Compound & Space group & Method & Result \\
\hline
PuMgRbBr$_{6}$ & No. 163 & r²SCAN+rVV10 shifted to the HSE06 gap & n$_{⊥c}$ (λ = 589 nm) 1.71; refractive index n$_{c}$ at 589 nm 1.68 \\
Li$_{3}$CoB$_{2}$O$_{6}$ & No. 2 & r²SCAN+U shifted to the HSE06 gap & refractive index at 589 nm in a direction 36° from the b axis 1.68; n(589 nm) at 55° from the a axis 1.87; n(589 nm) at 37° from the a axis 1.93 \\
K2YPuS4 & P2/m & r²SCAN+rVV10 shifted to the HSE06 gap & refractive index approximately perpendicular to (001) at a wavelength of 589 nm 2.13; n(589 nm) at 4° from the a axis 2.39; n$_{b}$(589 nm) 2.44 \\
GaAgP$_{2}$Se$_{6}$ & No. 61 & r²SCAN+rVV10 shifted to the HSE06 gap & index of refraction for a-polarized light (589 nm) 2.74; n$_{b}$(589 nm) 3.04; refractive index n$_{c}$ at 589 nm 2.83 \\
Cs$_{5}$SbO & No. 71 & r²SCAN+rVV10 shifted to the HSE06 gap & index of refraction for a-polarized light (589 nm) 2.66; n$_{b}$(589 nm) 3.15; refractive index n$_{c}$ at 589 nm 3.11 \\
V$_{5}$Cs$_{3}$O$_{14}$ & No. 157 & r²SCAN shifted to the HSE06 gap & n$_{⊥c}$ (λ = 589 nm) 2.15; refractive index n$_{c}$ at 589 nm 1.99 \\
NiCdF$_{4}$ & No. 65 & r²SCAN+U shifted to the HSE06 gap & index of refraction for a-polarized light (589 nm) 1.55; n$_{b}$(589 nm) 1.54; refractive index n$_{c}$ at 589 nm 1.57 \\
Ba2Cu2PuSe5 & C2/m & r²SCAN+rVV10 shifted to the HSE06 gap & index of refraction at 589 nm for light polarized 3° from the c-axis 2.60; principal refractive index at 589 nm (axis close to the bc-plane normal) 2.77; n$_{b}$(589 nm) 2.96 \\
Tl$_{2}$HF$_{3}$ & No. 71 & r²SCAN+rVV10 shifted to the HSE06 gap & index of refraction for a-polarized light (589 nm) 1.84; n$_{b}$(589 nm) 1.97; refractive index n$_{c}$ at 589 nm 1.86 \\
K3BaCu7S6 & C2/m & r²SCAN shifted to the HSE06 gap & refractive index at 589 nm normal to the ab plane 2.54; n$_{b}$(589 nm) 2.88; index of refraction for a-polarized light (589 nm) 2.96 \\
CdSmCsTe$_{3}$ & No. 63 & r²SCAN+rVV10 shifted to the HSE06 gap & index of refraction for a-polarized light (589 nm) 2.97; n$_{b}$(589 nm) 2.67; refractive index n$_{c}$ at 589 nm 2.90 \\
CuSrO$_{2}$ & No. 63 & r²SCAN shifted to the HSE06 gap & index of refraction for a-polarized light (589 nm) 1.83; n$_{b}$(589 nm) 2.03; refractive index n$_{c}$ at 589 nm 2.89 \\
V$_{6}$O$_{7}$F$_{5}$ & No. 1 & r²SCAN+U shifted to the HSE06 gap & refractive index at 589 nm in a direction 21° from the b axis 2.92; n(589 nm) at 29° from the a axis 3.07; index of refraction at 589 nm for light polarized 34° from the c-axis 3.38 \\
NdMoO4Cl & Pbam & r²SCAN shifted to the HSE06 gap & index of refraction for a-polarized light (589 nm) 2.01; n$_{b}$(589 nm) 2.01; refractive index n$_{c}$ at 589 nm 1.88 \\
PaPdNaTe$_{3}$ & No. 63 & r²SCAN+rVV10 shifted to the HSE06 gap & index of refraction for a-polarized light (589 nm) 3.81; n$_{b}$(589 nm) 3.07; refractive index n$_{c}$ at 589 nm 3.22 \\
ZnTmCsSe$_{3}$ & No. 63 & r²SCAN+rVV10 shifted to the HSE06 gap & index of refraction for a-polarized light (589 nm) 2.45; n$_{b}$(589 nm) 2.32; refractive index n$_{c}$ at 589 nm 2.46 \\